We ran r²SCAN on an O atom (bonded to 3 In and 1 Zn; to 2 In and 1 Zn without the defect; 2.97 Å from the defect) at an O vacancy holding one H (charge -1; as H on metal; the missing O was bonded to 3 In; nearest metals In at 1.5 Å, In at 2.1 Å, In at 2.4 Å, Zn at 2.4 Å and In at 3.6 Å) in amorphous indium zinc oxide with an atomic In:Zn ratio of 2:1 (remark: such values missed their lab check; a learned potential made the glass; it may ionize in a larger cell; metals trap two of the electrons, and in HSE06 such forms are almost never as stable as charge +1; includes a lasting rearrangement of the glass) and found that its oxygen-17 quadrupolar coupling C_Q is -1.52 MHz and its quadrupolar asymmetry parameter ηQ is 0.55. When CH₄* → CH₃* + H* on Ir(211) is calculated with rev-vdW-DF2 (remark: not checked against measurements), the ΔE of reaction with adsorbates at infinite separation is -0.80 eV. We ran ωB97M-V//ωB97X-D3(BJ) on the gas-phase dissociation RuCpCl(CO)⁺ → RuCl(CO)⁺ + Cp (remark: not checked against measurements) and found that its ΔE of dissociation at 0 K is 4.62 eV. We ran rev-vdW-DF2 on the system of one He atom and a single unsupported 1H-TaS₂ sheet without defects (at the transition state for passing through) and found that its distance from the midplane of the sheet is 1.23 Å, its atoms-in-molecules (Bader) charge of the helium atom is -0.09 e, its distance from the guest He to the nearest S atom in the sheet is 2.18 Å, its distance from the guest He to the nearest Ta atom in the sheet is 2.30 Å, its pore dilation (average lateral displacement of the closest sheet atoms away from the guest species) is 0.11 Å and its displacement of the most displaced sheet atom is 0.29 Å.